Relaxed structures from a DFT study of interstitial C near the interface of amorphous Al2O3 on amorphous InGaZn4O7

They can include metastable forms and reference structures, such as a clean host or a free molecule. Learned potentials proposed many of the starting structures, and made any amorphous part.

A periodic cell (Al52CGa11In11O155Zn44, charge +1, net moment 1 μB), relaxed in r2SCAN:
274
Lattice="11 0 0 0 11 0 0 0 25.5228" pbc="T T T"
Al 3.588 1.369 0.04
Zn 3.575 4.444 0.005
Zn 10.411 7.9 0.122
Zn 0.511 1.343 0.175
O 5.623 4.015 0.157
O 8.46 7.696 0.248
Al 10.672 4.578 0.337
Zn 5.053 8.602 0.291
Zn 2.217 7.036 0.439
Ga 6.609 0.587 0.466
In 7.306 5.698 0.511
O 6.976 9.812 0.467
O 3.251 8.932 0.758
Zn 8.614 2.33 1.417
O 3.044 5.62 1.405
O 6.009 7.209 1.389
O 3.968 1.886 1.691
O 10.41 1.582 1.824
In 7.685 8.673 2.014
O 6.874 1.391 2.107
O 7.77 4.05 2.113
O 10.969 4.421 2.093
O 1.172 7.616 2.101
In 5.675 3.197 2.319
Zn 4.474 6.518 2.401
Zn 1.407 5.674 2.596
Zn 2.567 8.994 2.64
Zn 10.767 10.964 2.845
O 9.523 9.447 2.863
O 1.701 10.698 2.99
Ga 3.073 0.963 3.06
Zn 0.415 2.78 3.117
C 9.309 6.572 3.234
O 8.121 6.871 3.208
O 4.849 4.874 3.353
Zn 10.782 7.976 3.362
O 3.865 7.891 3.669
O 6.943 9.62 3.653
O 2.194 2.429 3.818
O 4.402 10.964 3.818
Zn 6.302 0.63 3.874
In 8.889 4.427 3.892
O 5.503 2.494 4.387
O 1.934 5.448 4.489
Zn 5.35 8.867 4.511
Ga 8.655 9.987 4.61
In 3.41 3.829 4.731
O 10.291 0.098 4.818
O 10.313 3.199 4.774
Zn 5.714 5.702 4.89
O 0.906 8.332 4.902
Zn 2.618 7.292 5.094
O 7.466 4.863 5.346
O 7.693 0.421 5.367
O 9.811 6.096 5.35
Zn 0.959 10.267 5.4
O 6.351 7.312 5.65
Zn 4.285 0.43 5.714
In 0.407 4.777 5.834
O 8.917 8.577 5.751
Zn 9.451 1.49 5.992
Ga 8.103 6.821 6.035
O 2.447 0.195 6.232
O 4.628 4.622 6.155
O 5.139 9.729 6.216
In 6.409 3.165 6.256
In 10.697 7.864 6.647
O 1.879 3.55 6.693
O 3.27 7.731 6.853
Zn 6.682 10.794 6.944
O 5.375 1.41 7.034
Zn 1.574 1.627 7.088
O 8.205 2.408 7.193
Zn 5.367 8.167 7.328
O 0.724 9.482 7.429
O 0.621 6.137 7.495
Zn 2.792 9.563 7.483
O 10.742 1.463 7.613
O 8.754 6.942 7.827
Zn 4.696 5.098 8.034
O 6.25 4.007 8.268
Zn 2.381 6.778 8.253
O 6.768 9.597 8.458
Zn 4.262 1.161 8.601
Zn 9.738 2.853 8.571
Ga 2.004 3.827 8.562
O 5.601 6.741 8.582
Zn 0.063 10.82 8.664
Zn 7.039 2.338 8.849
O 2.597 2.11 8.917
Zn 7.295 5.605 8.936
O 3.863 10.278 8.94
Zn 10.254 5.72 8.991
O 3.128 5.122 9.174
In 8.347 8.52 9.273
O 0.41 3.979 9.431
O 8.808 4.461 9.352
O 9.547 10.15 9.725
O 2.347 7.758 9.851
O 5.714 1.375 9.954
O 8.603 2.039 10.105
Zn 5.709 10.223 10.101
O 10.426 7.159 10.275
O 1.186 10.967 10.267
Zn 5.516 7.271 10.435
O 7.519 7.046 10.487
In 2.862 9.609 10.726
Ga 8.589 0.375 10.857
In 2.154 1.698 11.002
Ga 8.445 3.678 11.13
Ga 1.077 7.278 11.063
O 6.617 3.911 11.336
Zn 3.467 5.107 11.258
O 4.777 8.843 11.273
O 7.23 10.297 11.326
Ga 5.424 2.48 11.391
Zn 0.427 4.401 11.392
Zn 10.812 10.003 11.445
O 3.721 3.188 11.54
O 3.503 0.322 11.823
O 9.625 4.941 11.85
Zn 8.992 6.94 11.779
O 1.704 5.783 12.047
O 4.936 6.134 11.974
O 1.21 8.817 12.064
O 9.789 0.424 12.234
O 0.736 2.667 12.175
O 9.419 8.648 12.664
Zn 6.484 5.309 12.766
O 8.457 2.643 12.878
Zn 4.745 7.839 13.006
Zn 7.762 9.573 13.034
O 5.654 1.62 13.118
Ga 10.191 2.002 13.159
Al 4.14 0.541 13.423
O 8.011 6.23 13.614
Zn 0.023 8.589 13.711
Zn 9.675 5.284 13.806
O 3.01 7.538 13.873
Zn 4.31 3.284 14.029
Al 2.004 6.081 14.02
Ga 7.112 2.43 14.105
O 6.353 8.322 14.104
Zn 1.59 2.685 14.153
O 2.717 4.436 14.219
O 0.219 6.667 14.226
O 3.217 1.671 14.302
O 6.184 4.078 14.32
O 4.237 9.983 14.324
O 0.228 1.252 14.428
O 10.508 3.713 14.39
O 7.216 10.646 14.59
O 1.248 9.63 14.849
Al 2.868 8.927 14.934
Al 7.582 7.314 14.969
Al 5.798 9.765 15.238
Al 0.374 0.003 15.565
O 7.803 1.9 15.749
O 9.057 7.819 15.838
O 9.716 10.421 15.943
Al 8.137 0.193 15.957
Al 5.89 4.779 16.043
O 4.35 5.709 15.986
O 1.827 6.026 15.986
O 4.584 3.264 16.137
Al 10.743 3.766 16.108
Al 2.964 4.444 16.131
Al 0.181 6.712 16.054
O 6.842 6.371 16.238
O 1.483 3.268 16.252
O 5.323 0.169 16.529
O 10.093 5.414 16.574
O 3.198 8.42 16.581
O 6.385 8.911 16.684
O 7.382 4.152 16.976
Al 9.731 8.97 16.961
O 0.883 0.539 17.083
Al 4.822 1.793 17.072
O 0.33 8.196 17.067
O 9.842 2.851 17.243
Al 3.499 6.512 17.375
Al 1.596 2.011 17.524
Al 7.946 2.53 17.517
Al 8.515 5.395 17.509
O 7.735 0.044 17.708
Al 6.416 7.475 17.787
Al 1.925 8.661 17.809
O 3.271 1.55 17.91
O 3.065 4.742 17.915
Al 6.079 10.261 17.947
O 6.147 2.333 18.184
O 5.013 6.576 18.412
O 7.774 6.623 18.571
O 2.418 7.209 18.614
O 9.464 9.442 18.658
O 2.22 10.042 18.821
O 1.077 2.956 18.924
O 8.758 1.922 19.108
Al 10.174 3.09 19.093
O 9.159 4.595 19.07
O 5.975 8.844 19.058
Al 8.934 0.158 19.222
Al 3.318 0.36 19.217
O 5.075 0.141 19.292
Al 2.483 4.2 19.459
Al 5.726 3.111 19.69
O 6.436 4.704 20.044
Al 5.172 5.944 20.048
Al 9.996 8.514 20.045
O 3.923 3.12 20.072
O 1.118 5.316 20.059
Al 8.179 5.635 20.132
O 0.72 8.426 20.132
O 10.669 0.267 20.244
Al 2.008 6.981 20.317
Al 1.182 10.16 20.387
O 9.348 7 20.465
Al 5.014 8.672 20.535
O 7.75 10.809 20.546
O 3.552 5.598 20.624
O 2.443 0.446 20.763
Al 6.093 0.354 20.802
O 10.502 3.051 20.944
O 3.293 8.363 20.969
O 5.886 2.071 21.12
O 5.836 7.183 21.149
Al 0.545 4.385 21.409
Al 10.74 1.445 21.646
O 9.527 9.196 21.645
O 5.295 10.01 21.637
Al 4.227 2.626 21.797
O 2.161 3.776 22.026
O 8.369 5.551 22.01
O 1.806 6.673 22.133
Al 9.033 7.29 22.183
Al 8.385 10.487 22.215
O 0.958 10.074 22.326
O 9.245 1.111 22.523
Al 3.26 5.349 22.478
Al 2.342 0.327 22.553
Al 2.954 8.088 22.74
O 3.946 1.161 22.752
O 4.676 4.071 22.776
O 1.067 1.621 22.916
O 6.84 0.327 23.013
O 10.773 4.85 22.958
Al 5.945 7.238 23.003
O 7.629 7.928 22.987
O 4.189 6.838 23.133
Al 8.958 4.586 23.324
O 10.417 7.514 23.327
Al 10.608 9.351 23.309
O 7.555 3.379 23.352
Al 5.053 10.606 23.354
Al 7.912 1.664 23.533
O 3.246 9.863 23.475
Al 0.839 6.357 23.667
Al 1.644 3.266 23.755
Al 6.026 4.199 23.893
O 8.948 9.928 23.893
O 5.742 8.867 24.042
O 2.257 5.1 24.07
O 6.495 5.871 24.07
O 1.946 7.87 24.25
Al 7.652 8.89 24.508
O 3.039 2.78 24.758
O 0.281 9.564 25.038
Al 2.114 9.597 25
O 5.024 0.465 25.052
O 0.357 3.164 25.05
O 9.032 4.761 25.128
O 8.016 1.535 25.266
O 0.315 6.167 25.441
O 2.143 0.354 25.479

A periodic cell (Al52CGa11In11O155Zn44, charge +1, net moment 1 μB), relaxed in r2SCAN:
274
Lattice="11 0 0 0 11 0 0 0 25.5228" pbc="T T T"
O 2.135 0.328 -0.002
Al 3.563 1.359 0.065
Zn 3.603 4.402 0.069
Zn 0.503 1.323 0.167
O 5.625 3.992 0.188
O 8.533 7.823 0.241
Zn 4.953 8.657 0.24
Zn 2.259 6.904 0.307
Ga 6.564 0.595 0.424
Al 10.618 4.575 0.376
In 7.373 5.907 0.386
O 6.972 9.842 0.42
Zn 10.539 7.937 0.502
O 3.126 8.829 0.776
O 5.929 7.34 1.309
Zn 8.654 2.102 1.529
O 3.024 5.618 1.451
O 3.983 1.853 1.711
O 10.48 1.454 1.867
In 7.632 8.734 1.991
O 6.817 1.246 2.11
O 10.9 4.401 2.159
O 0.825 7.578 2.177
In 5.767 3.153 2.325
O 7.87 3.63 2.412
Zn 4.516 6.522 2.383
C 8.275 6.081 2.485
Zn 1.364 5.681 2.595
Zn 2.391 8.839 2.644
Zn 10.786 10.784 2.817
O 9.532 9.261 2.892
Ga 3.097 0.903 3.069
Zn 0.445 2.697 3.144
O 1.724 10.62 3.072
O 4.994 4.893 3.326
O 7.776 6.845 3.27
O 3.836 7.883 3.642
O 6.951 9.601 3.692
O 2.245 2.395 3.821
Zn 10.618 7.755 3.754
Zn 6.335 0.603 3.901
In 9.078 4.437 3.89
O 4.44 10.944 3.852
O 5.491 2.484 4.433
O 2.065 5.43 4.436
Zn 5.263 8.943 4.495
Ga 8.673 9.962 4.605
In 3.526 3.811 4.661
O 10.312 0.05 4.796
O 10.427 3.164 4.844
Zn 5.808 5.743 4.897
O 10.055 6.119 4.893
O 1.019 8.326 5.005
Zn 2.7 7.251 5.131
Zn 1.06 10.286 5.322
O 7.724 0.377 5.402
O 7.639 4.959 5.406
O 9.101 8.466 5.578
Zn 4.343 0.527 5.722
O 6.419 7.361 5.674
In 0.533 4.806 5.774
Ga 8.196 6.806 5.941
Zn 9.51 1.484 5.972
O 4.707 4.647 6.118
O 2.502 0.242 6.208
In 6.477 3.208 6.248
O 5.082 9.742 6.249
O 1.961 3.568 6.699
In 10.798 7.948 6.776
O 3.355 7.696 6.88
Zn 1.596 1.656 7.044
Zn 6.674 10.772 6.956
O 5.447 1.427 7.077
O 8.247 2.421 7.163
Zn 5.454 8.133 7.311
O 0.663 6.131 7.45
Zn 2.937 9.585 7.414
O 0.846 9.546 7.48
O 10.778 1.48 7.607
O 8.938 6.991 7.717
Zn 4.705 5.086 8.003
O 6.246 3.969 8.274
Zn 2.43 6.774 8.262
O 6.809 9.531 8.429
Zn 9.755 2.868 8.545
Zn 4.281 1.184 8.617
Ga 2.025 3.823 8.565
O 5.641 6.701 8.591
Zn 0.127 10.867 8.684
Zn 7.053 2.291 8.812
O 2.613 2.11 8.941
Zn 7.256 5.542 8.998
Zn 10.274 5.717 8.955
O 3.911 10.292 8.954
O 3.159 5.113 9.178
O 8.82 4.472 9.332
In 8.411 8.493 9.266
O 0.422 4 9.415
O 9.582 10.155 9.695
O 2.361 7.75 9.857
O 5.745 1.364 9.965
O 8.622 2.038 10.082
Zn 5.725 10.202 10.079
O 10.434 7.167 10.242
O 1.209 10.982 10.304
Zn 5.537 7.273 10.431
O 7.55 7.031 10.461
In 2.877 9.609 10.714
Ga 8.605 0.365 10.825
In 2.188 1.704 11.03
Ga 8.463 3.67 11.117
Ga 1.079 7.279 11.055
O 6.637 3.923 11.316
Zn 3.481 5.114 11.254
O 4.79 8.833 11.27
O 7.259 10.264 11.286
Ga 5.453 2.48 11.39
Zn 0.44 4.399 11.38
Zn 10.829 10.016 11.453
O 3.753 3.195 11.564
O 3.534 0.313 11.819
O 9.637 4.94 11.836
Zn 9.005 6.932 11.777
O 1.709 5.784 12.039
O 4.953 6.135 11.97
O 1.214 8.813 12.059
O 9.777 0.423 12.225
O 0.74 2.669 12.17
O 9.423 8.642 12.651
Zn 6.494 5.303 12.765
O 8.459 2.648 12.87
Zn 4.747 7.836 13.005
Zn 7.767 9.578 13.022
O 5.674 1.613 13.114
Ga 10.192 1.999 13.151
Al 4.157 0.536 13.423
O 8.019 6.226 13.608
Zn 0.025 8.581 13.702
Zn 9.68 5.272 13.798
O 3.012 7.535 13.875
Zn 4.304 3.288 14.006
Al 2.001 6.081 14.021
Ga 7.117 2.431 14.106
O 6.36 8.319 14.099
Zn 1.587 2.679 14.158
O 2.712 4.436 14.216
O 0.215 6.66 14.218
O 3.22 1.672 14.281
O 6.18 4.076 14.314
O 4.239 9.978 14.327
O 0.232 1.236 14.409
O 10.504 3.701 14.389
O 7.218 10.642 14.584
O 1.244 9.619 14.844
Al 2.867 8.922 14.939
Al 7.586 7.309 14.965
Al 5.802 9.76 15.235
Al 0.368 10.992 15.556
O 7.8 1.899 15.748
O 9.063 7.813 15.832
O 9.708 10.418 15.94
Al 8.131 0.193 15.957
Al 5.882 4.776 16.039
O 4.344 5.71 15.986
O 1.817 6.026 15.982
Al 0.168 6.713 16.049
O 4.576 3.261 16.131
Al 10.736 3.765 16.107
Al 2.962 4.441 16.125
O 1.479 3.263 16.244
O 6.838 6.368 16.231
O 5.32 0.173 16.525
O 10.083 5.411 16.569
O 3.189 8.418 16.589
O 6.383 8.911 16.685
O 7.372 4.148 16.969
Al 9.725 8.968 16.96
O 0.883 0.53 17.07
Al 4.814 1.794 17.077
O 0.323 8.194 17.067
O 9.838 2.846 17.24
Al 3.488 6.512 17.377
Al 1.588 2.003 17.514
Al 7.937 2.528 17.522
Al 8.502 5.393 17.504
O 7.724 0.05 17.707
Al 6.402 7.474 17.787
Al 1.913 8.659 17.819
O 3.26 1.547 17.913
O 3.057 4.741 17.908
Al 6.065 10.265 17.947
O 6.132 2.341 18.195
O 5 6.575 18.416
O 7.757 6.616 18.567
O 2.404 7.203 18.62
O 9.451 9.441 18.655
O 2.2 10.04 18.833
O 1.07 2.949 18.91
O 8.755 1.922 19.107
Al 10.17 3.088 19.091
O 9.145 4.587 19.064
O 5.95 8.846 19.055
Al 8.922 0.158 19.223
Al 3.293 0.363 19.23
O 5.053 0.148 19.288
Al 2.469 4.19 19.441
Al 5.699 3.119 19.7
Al 9.972 8.505 20.044
O 3.892 3.125 20.079
O 6.418 4.709 20.052
O 1.116 5.295 20.061
Al 8.166 5.623 20.131
Al 5.158 5.955 20.059
O 0.698 8.416 20.14
O 10.649 0.261 20.257
Al 1.996 6.966 20.323
Al 1.156 10.147 20.405
O 9.325 6.988 20.456
Al 4.985 8.685 20.533
O 7.725 10.829 20.538
O 3.545 5.605 20.644
O 2.409 0.441 20.779
Al 6.07 0.371 20.8
O 10.514 3.048 20.938
O 3.263 8.367 20.971
O 5.848 2.081 21.129
O 5.812 7.204 21.159
Al 0.559 4.372 21.423
O 9.476 9.184 21.627
O 5.26 10.03 21.626
Al 10.728 1.446 21.657
Al 4.184 2.644 21.817
O 8.362 5.542 22.011
O 2.166 3.77 22.072
O 1.783 6.646 22.139
Al 9.002 7.295 22.174
Al 8.389 10.515 22.195
O 0.918 10.069 22.357
O 9.219 1.147 22.51
Al 3.248 5.358 22.508
Al 2.309 0.329 22.573
Al 2.909 8.095 22.735
O 3.91 1.168 22.761
O 4.66 4.074 22.809
O 6.822 0.336 23.017
O 1.037 1.625 22.95
O 10.778 4.813 22.973
Al 5.911 7.273 23.009
O 7.613 7.915 23.026
O 4.155 6.865 23.151
Al 8.956 4.566 23.314
O 10.389 7.496 23.287
Al 5.024 10.612 23.342
O 7.537 3.378 23.36
Al 10.586 9.309 23.365
O 3.211 9.861 23.488
Al 7.899 1.666 23.551
Al 0.769 6.364 23.667
Al 1.614 3.289 23.8
Al 6.017 4.188 23.928
O 8.953 9.972 23.865
O 5.708 8.9 24.02
O 2.256 5.122 24.119
O 6.439 5.879 24.055
O 1.879 7.879 24.224
Al 7.675 8.939 24.501
O 3 2.774 24.802
O 4.975 0.447 25.043
Al 2.065 9.581 25.012
O 0.336 3.164 25.108
O 9.014 4.766 25.108
O 0.247 9.556 25.098
O 8.003 1.539 25.287
O 0.297 6.152 25.463

A periodic cell (Al52CGa11In11O155Zn44, charge +1, net moment 1 μB), relaxed in r2SCAN:
274
Lattice="11 0 0 0 11 0 0 0 25.5228" pbc="T T T"
Al 3.59 1.347 0.038
Zn 3.557 4.389 0.035
Zn 0.52 1.302 0.218
O 5.501 3.834 0.156
O 8.512 7.737 0.192
Zn 4.854 9.208 0.229
Al 10.749 4.529 0.329
Zn 2.229 6.986 0.4
Zn 10.506 7.889 0.441
Ga 6.661 0.489 0.537
In 7.761 5.672 0.616
O 6.892 9.675 0.623
O 3.071 8.931 0.804
O 5.079 7.083 0.943
O 2.799 5.498 1.441
Zn 8.629 2.283 1.466
C 6.117 6.926 1.507
O 3.935 1.86 1.693
O 10.425 1.561 1.849
O 6.862 1.368 2.133
O 7.799 3.968 2.095
O 10.803 4.423 2.125
O 0.856 7.614 2.104
In 7.853 8.48 2.154
In 5.693 3.209 2.256
Zn 1.176 5.706 2.616
O 8.864 6.639 2.598
Zn 2.28 8.96 2.653
Zn 3.852 6.381 2.755
Zn 10.743 10.937 2.86
O 9.563 9.42 2.97
O 1.668 10.739 3.041
Ga 3.057 0.975 3.077
Zn 0.347 2.768 3.188
O 4.88 4.91 3.317
Zn 10.464 7.702 3.582
O 6.963 9.595 3.643
In 8.971 4.827 3.679
O 3.72 8 3.689
O 4.408 0.003 3.841
O 2.173 2.456 3.825
Zn 6.293 0.656 3.879
O 5.486 2.566 4.367
O 1.984 5.503 4.436
Zn 5.304 8.95 4.466
Ga 8.638 10.055 4.623
O 10.236 3.374 4.73
In 3.438 3.811 4.746
O 10.269 0.194 4.832
Zn 5.759 5.756 4.839
O 0.872 8.394 4.887
O 9.973 6.278 5.107
Zn 2.54 7.376 5.177
O 7.571 5.029 5.283
O 7.652 0.473 5.355
Zn 0.944 10.321 5.368
O 6.348 7.395 5.573
Zn 4.283 0.493 5.731
O 8.924 8.632 5.747
In 0.416 4.833 5.783
Zn 9.455 1.619 5.935
Ga 8.122 6.876 5.936
O 4.67 4.692 6.111
O 2.439 0.241 6.217
In 6.465 3.246 6.194
O 5.11 9.771 6.21
O 1.899 3.601 6.661
In 10.705 7.927 6.671
O 3.275 7.774 6.887
Zn 6.662 10.836 6.935
O 5.391 1.484 7.022
Zn 1.569 1.674 7.068
O 8.216 2.484 7.153
Zn 5.38 8.197 7.288
O 0.736 9.537 7.437
O 0.621 6.167 7.461
Zn 2.8 9.621 7.479
O 10.742 1.523 7.598
O 8.788 6.952 7.743
Zn 4.715 5.143 7.999
O 6.277 4.058 8.214
Zn 2.379 6.799 8.262
O 6.778 9.629 8.434
Ga 2.019 3.86 8.54
O 5.629 6.78 8.548
Zn 4.274 1.208 8.589
Zn 9.742 2.895 8.558
Zn 0.059 10.882 8.655
Zn 7.033 2.382 8.812
O 2.597 2.139 8.895
Zn 7.322 5.642 8.886
O 3.874 10.325 8.938
Zn 10.279 5.737 8.979
O 3.155 5.146 9.149
In 8.363 8.54 9.217
O 8.82 4.492 9.341
O 0.432 4.022 9.42
O 9.546 10.174 9.701
O 5.727 1.41 9.935
O 2.357 7.773 9.86
O 8.597 2.066 10.077
Zn 5.713 10.246 10.084
O 10.44 7.182 10.254
O 1.19 10.991 10.256
O 7.545 7.076 10.441
Zn 5.538 7.291 10.412
In 2.867 9.63 10.716
Ga 8.584 0.399 10.835
In 2.165 1.717 10.988
Ga 8.448 3.697 11.118
Ga 1.083 7.295 11.066
Zn 3.481 5.124 11.248
O 6.622 3.927 11.328
O 4.785 8.857 11.254
O 7.221 10.335 11.323
Ga 5.432 2.493 11.387
Zn 0.437 4.414 11.389
Zn 10.811 10.018 11.429
O 3.727 3.203 11.514
O 3.513 0.339 11.811
O 9.632 4.958 11.837
Zn 8.996 6.957 11.758
O 1.715 5.795 12.041
O 4.954 6.153 11.951
O 1.211 8.839 12.058
O 9.79 0.447 12.204
O 0.742 2.678 12.165
O 9.422 8.663 12.646
Zn 6.485 5.315 12.768
O 8.461 2.659 12.872
Zn 4.746 7.854 12.989
Zn 7.76 9.584 13.019
O 5.659 1.63 13.114
Ga 10.196 2.011 13.147
Al 4.145 0.544 13.416
O 8.017 6.24 13.603
Zn 0.023 8.598 13.703
Zn 9.68 5.291 13.796
O 3.018 7.54 13.872
Zn 4.319 3.28 14.044
Al 2.011 6.083 14.022
Ga 7.122 2.432 14.106
Zn 1.593 2.687 14.147
O 6.357 8.325 14.092
O 2.728 4.438 14.216
O 0.224 6.676 14.22
O 3.218 1.672 14.293
O 6.189 4.08 14.321
O 4.238 9.985 14.316
O 0.225 1.252 14.417
O 10.521 3.723 14.382
O 7.222 10.641 14.59
O 1.25 9.63 14.845
Al 2.87 8.927 14.938
Al 7.581 7.316 14.965
Al 5.798 9.763 15.233
Al 0.376 0.004 15.559
O 7.81 1.893 15.751
O 9.052 7.826 15.839
Al 8.139 0.184 15.963
Al 5.895 4.777 16.046
O 4.351 5.704 16
O 1.826 6.019 15.98
Al 0.185 6.715 16.048
O 9.722 10.42 15.951
O 4.591 3.255 16.144
Al 10.755 3.77 16.102
Al 2.967 4.444 16.134
O 1.493 3.264 16.25
O 6.834 6.369 16.226
O 5.33 0.164 16.522
O 10.101 5.415 16.568
O 3.196 8.421 16.587
O 6.358 8.893 16.682
O 7.391 4.15 16.971
Al 9.734 8.967 16.971
O 0.897 0.538 17.073
Al 4.831 1.782 17.082
O 0.333 8.191 17.068
O 9.852 2.857 17.237
Al 3.508 6.502 17.397
Al 1.608 2.006 17.523
Al 7.959 2.53 17.513
Al 8.535 5.379 17.512
O 7.735 0.009 17.71
Al 6.42 7.457 17.786
Al 1.925 8.655 17.816
O 3.277 1.537 17.921
O 3.068 4.734 17.921
Al 6.074 10.237 17.941
O 6.162 2.324 18.188
O 5.02 6.564 18.432
O 7.78 6.603 18.56
O 2.418 7.204 18.626
O 9.48 9.429 18.674
O 2.199 10.031 18.84
O 1.089 2.941 18.928
O 8.778 1.899 19.091
Al 10.189 3.074 19.092
O 9.172 4.579 19.072
O 5.993 8.825 19.07
Al 8.939 0.138 19.227
Al 3.308 0.342 19.23
O 5.069 0.128 19.27
Al 2.509 4.186 19.471
Al 5.735 3.095 19.696
O 6.451 4.685 20.04
O 3.938 3.1 20.087
O 1.135 5.292 20.068
Al 8.181 5.617 20.129
Al 5.188 5.924 20.069
Al 9.992 8.507 20.078
O 0.719 8.402 20.178
O 10.674 0.241 20.27
Al 2.019 6.96 20.334
Al 1.181 10.134 20.426
O 9.315 6.998 20.472
O 3.568 5.574 20.632
Al 5.043 8.631 20.556
O 7.756 10.811 20.555
Al 6.093 0.342 20.761
O 2.457 0.404 20.796
O 10.509 3.025 20.944
O 3.315 8.332 20.985
O 5.897 2.048 21.119
O 5.852 7.146 21.189
Al 0.579 4.34 21.409
O 5.313 10.002 21.614
Al 10.732 1.421 21.665
O 9.504 9.188 21.67
Al 4.256 2.621 21.828
O 2.202 3.748 22.034
O 8.38 5.504 22.007
O 1.833 6.636 22.147
Al 9.014 7.255 22.198
Al 8.371 10.483 22.233
O 0.941 10.059 22.392
O 9.235 1.108 22.548
Al 3.286 5.323 22.5
Al 2.342 0.312 22.587
O 3.973 1.133 22.776
O 4.722 4.071 22.797
Al 2.975 8.054 22.755
O 1.068 1.617 22.911
O 6.822 0.325 23.044
O 10.808 4.786 22.956
O 7.62 7.885 23.021
Al 5.963 7.177 23.083
O 4.206 6.807 23.17
Al 8.985 4.507 23.281
O 10.418 7.47 23.286
Al 5.071 10.599 23.309
O 7.552 3.345 23.4
Al 10.563 9.296 23.358
O 3.263 9.83 23.488
Al 7.905 1.635 23.581
Al 0.818 6.343 23.659
Al 1.666 3.239 23.754
O 8.902 9.924 23.913
Al 6.035 4.19 23.992
O 2.276 5.079 24.091
O 5.747 8.88 24.063
O 6.556 5.841 24.211
O 1.927 7.857 24.241
Al 7.636 8.86 24.545
O 3.067 2.732 24.715
Al 2.029 9.579 24.974
O 5.01 0.319 25.141
O 0.457 3.12 25.112
O 9.152 4.609 25.074
O 0.227 9.528 25.084
O 8.031 1.45 25.312
O 2.136 0.336 25.425
O 0.319 6.137 25.434
